DFT results

Compound & Space group & System & Theory & Remark & Result & measured \\
\hline
GeSbTe₃ & R3̄, rhombohedral & temperature: 300 & Boltzmann equation in r2SCAN+rVV10 & relaxed again to a c axis 6% shorter than its try's & Tr(κL)/3 at 300 K from DFT (r2SCAN) and the Boltzmann transport equation 1.74 W m-1 K-1; 300 K lattice thermal conductivity (LTC) in the lowest-κ direction from r2SCAN Boltzmann transport calculations 0.73 W m-1 K-1; max/min LTC anisotropy at 300 K (DFT-r2SCAN + BTE) 3.09; average phonon broadening relative to mode frequency at 300 K from the BTE with the r2SCAN functional 1.99 %; relative coherence contribution to the lattice thermal conductivity at 300 K (BTE, r2SCAN) 6.23 % & - \\
HgCl₂ & Pnnm, orthorhombic & - & r2SCAN meta-GGA & - & D_calc 5.29 g/cm^3; ΔE vs. competing phases -88 meV atom⁻¹; E_coh per atom 1.81 eV per atom & HgCl2 (Pnma): density = 5.44 g/cm³, cohesive energy = 529 kJ/mol (298 K) \\
BeAl4 & I4/m & spin-orbit: if heavy & r2SCAN meta-GGA & - & ρph(300 K) along the best-conducting direction (r2SCAN, SOC-corrected where applicable) 3.47 micro-ohm cm; resistivity along the most resistive direction divided by that along the least resistive (r²SCAN, any spin-orbit correction included) 1.04; phonon-limited resistivity at 77 K from the Ziman formula (r2SCAN, including any spin-orbit correction) 0.29 micro-ohm cm; temperature coefficient of the phonon-limited resistivity at 300 K (r2SCAN, with any spin-orbit correction) 0.407 % per K; τ_Drude (300 K, r2SCAN, SOC-corrected where applicable) 9.5 fs; bare plasma frequency from the r2SCAN functional, after any correction for spin-orbit effects 12.04 eV & - \\
CsZnBiSb & I4/mmm & - & r2SCAN+rVV10 & - & ΔHf -0.3 eV per atom & - \\
Fe₃Pt & Immm, orthorhombic & (112) face & r2SCAN meta-GGA & - & surface formation energy 2.1 J m-2 & - \\
Cs₃As₄OCl₆F₇ & P1, triclinic & - & HSE06 hybrid DFT & - & calculated energy gap 5.1 eV & - \\
La₃NiRh₂P₃ & P6₃/mmc, hexagonal & - & r2SCAN meta-GGA & - & B0 117 GPa & - \\
SiO₂ & P4̄2₁m, tetragonal & - & r2SCAN meta-GGA & - & static dielectric constant ε0 3 & SiO2 (amorphous, vitreous silica): static permittivity = 3.8 (293 K) \\
Pt₃Se₄ & R3̄m, rhombohedral & - & vdW-DF-cx & - & calculated energy gap 0.0 eV & - \\
Ca₃Ga₄Al₇ & C2/m, monoclinic & - & r2SCAN meta-GGA & - & B0 64 GPa & - \\
Mn₄B₆O₁₃ & I4̄3m, cubic & - & r2SCAN+U & - & maximum magnetic moment on an individual atom 4.07 μ_B; magnetization 0.00 T; magnetic energy difference ΔE = E_other − EFM (lowest-energy other order) -44 meV per magnetic atom & - \\
LuNiC₂ & Amm2, orthorhombic & - & r2SCAN meta-GGA & - & net spin moment 0.0 μB per atom & - \\
BaAu2Sn2 & P4/nmm & - & r2SCAN meta-GGA & - & net spin moment 0.0 μB per atom & - \\
Ti₃GeN & Cmcm, orthorhombic & spin-orbit: if heavy & phonons alone in r2SCAN, at 300 K & - & ρph(300 K) from r2SCAN with any SOC correction 30.74 micro-ohm cm; electron MFP at 300 K (r²SCAN, incl. SOC correction if any) 5.7 nm & - \\
MnRh2O4 & Fd-3m & (111) surface & r2SCAN meta-GGA & may be polar & surface formation energy 1.6 J m-2 & - \\
TlSb2O6 & P42/mnm & (111) surface & r2SCAN meta-GGA & - & surface formation energy 0.5 J m-2 & - \\
Gd2Si2O7 & C2/m & - & r2SCAN meta-GGA & - & ΔHf -3.4 eV per atom & - \\
Y₂Te₃ & P4̄m2, tetragonal & - & optB86b-vdW & - & ΔHf -1.4 eV per atom & - \\
Mg₄PdAu₃ & Im3̄m, cubic & - & r2SCAN, from the optical spectrum & - & conduction-electron plasma energy 7.78 eV & - \\
CaCuPt₂O₆ & Cmmm, orthorhombic & temperature: 300 & r2SCAN meta-GGA & without scattering by spins & LTC in the direction of easiest heat flow at 300 K from the phonon Boltzmann equation at the r2SCAN level 57.55 W m-1 K-1; mean κ_lat at 300 K with no phonon–isotope scattering (r2SCAN phonon BTE) 39.00 W m-1 K-1; r2SCAN-BTE κl ∥ a at 300 K 31.87 W m-1 K-1; lattice thermal conductivity along the b axis at 300 K (BTE, r2SCAN) 25.63 W m-1 K-1; r2SCAN BTE lattice thermal conductivity along c at 300 K 57.55 W m-1 K-1 & - \\
CuTe₃ & Im3̄m, cubic & - & r2SCAN+rVV10 & - & ωp,a 6.94 eV; Drude plasma frequency for E ∥ b 6.94 eV; plasma frequency ωp along c 6.94 eV; highest Drude plasma frequency along any direction 6.94 eV & - \\
Ti₂InP & P6̄m2, hexagonal & - & r2SCAN meta-GGA & - & mean atomic volume 18 Å³/atom & - \\
L21 Fe₂TaGa & - & (111) face & r2SCAN meta-GGA & - & surface formation energy 2.5 J m-2 & - \\
RhCuAl₂ & Fm3̄m, cubic & - & r2SCAN meta-GGA & - & D_calc 6.96 g/cm^3; ΔE vs. competing phases 80 meV atom⁻¹; E_coh per atom 4.80 eV per atom; DOS at the Fermi level 0.33 per eV per atom & - \\
BeSi₃H₆ & P1̄, triclinic & - & r2SCAN meta-GGA & - & D_calc 1.05 g/cm^3; ΔE vs. competing phases 43 meV atom⁻¹; E_coh per atom 3.17 eV per atom & - \\
corundum Ir₂O₃ & - & - & r2SCAN meta-GGA & - & D_calc 13.06 g/cm^3; E_coh per atom 5.03 eV per atom & - \\
InBi & I4₁md, tetragonal & - & r2SCAN meta-GGA & - & net spin moment 0.0 μB per atom & - \\
TiV₂C₃ & C2/m, monoclinic & spin-orbit: if heavy & isotropic Eliashberg theory in r2SCAN & - & Tc (iso. Eliashberg, r2SCAN, incl. any SOC correction) 9.2 K & - \\
Ag₃Mg₂AuGe₂Te₈ & P4̄, tetragonal & - & r2SCAN+rVV10 & - & net spin moment 0.0 μB per atom & - \\
Cu₇S₃Cl₄ & P3m1, trigonal & - & r2SCAN meta-GGA & - & shear elastic modulus 12 GPa; tensile modulus 34 GPa & - \\
La3Mo2O10 & P1 & - & Boltzmann equation in r2SCAN+U & - & wave-like tunneling fraction of the lattice thermal conductivity at 300 K from the Boltzmann transport equation with r2SCAN+U 16.85 %; mean fractional phonon linewidth ⟨Γ/ω⟩ at T = 300 K from r²SCAN+U 3.0 % & - \\
Ru2HfSi & Fm-3m & - & r2SCAN+rVV10 & - & mean atomic volume 14 Å³/atom & - \\